{"formula": "RbMn3VO9", "sg": "P-6c2", "xc": "PBE+U", "energy of formation [eV per atom]": -1.76}